Y-Ir-In compound YIrIn₄ in Pmma by r2SCAN meta-GGA -> electrons per atom (filled shells, In 5p) 2.1, band centre from the Fermi level (filled shells, In 5p) -3.98 eV
CdSO₃ in P2₁/c by r2SCAN meta-GGA -> field gradient Vzz (Cd) 6.05 ×10²¹ V/m², field gradient's asymmetry (Cd) 0.94, field gradient Vzz (S) -20.4 ×10²¹ V/m², field gradient's asymmetry (S) 0.03, quadrupole coupling size (S) 34.2 MHz, highest NQR line (S) 17.1 MHz